H3O⁺-mediated Si–N hydrolysis in the SiN_x cluster model SiF3-NHSiH3 in aqueous acid (+1 explicit H2O, [etchant] = 1 M, associative route) was studied in ωB97M-V/SMD//B3LYP-D4 (remark: this method missed its lab check; with so few waters the separated reactants lie too high, so the etchant seems too reactive), where its Gibbs free energy of the reactant complex relative to the separated reactants at 25 °C equals 32.3 kJ mol⁻¹, its ΔG_TS1 relative to the sum of the isolated reactants (Si–O bond making, T = 25 °C) equals 54.7 kJ mol⁻¹, its Gibbs free energy of the first intermediate (adduct) relative to the separated reactants at 25 °C equals 8.4 kJ mol⁻¹, its G(TS2) − G(separated reactants) for H transfer at 25 °C equals 31.2 kJ mol⁻¹, its Gibbs free energy of the second intermediate (adduct) relative to the separated reactants at 25 °C equals 13.8 kJ mol⁻¹ and its ΔG of TS3 vs. separated reactants (Si-N bond breaking, 2 H transfers, 25 °C) equals 41.2 kJ mol⁻¹.
Within r2SCAN, an O atom (bonded to 2 In, 1 Ga and 1 Zn; 2.96 Å from the defect) at an O vacancy (charge 0; the missing O was bonded to 4 In; nearest metals In at 1.6 Å, In at 1.9 Å, In at 2.0 Å, In at 2.7 Å and In at 3.6 Å) in amorphous In-Ga-Zn-O (In:Ga:Zn = 4:1:1) (remark: not checked against measurements; a learned potential made the glass; with the core hole its sign may differ) is found to have an initial-state contribution to the O 1s binding energy shift from the average over O atoms in the defect-free film of 0.34 eV and an O 1s binding energy shift without final-state effects, relative to the same atom in the absence of the defect of 0.17 eV.